DFT results

When B2CoN2NiY2 in P-4m2 is calculated with r²SCAN, the average DOS within approximately ±0.4 eV of the Fermi level is 0.310 states/eV per atom.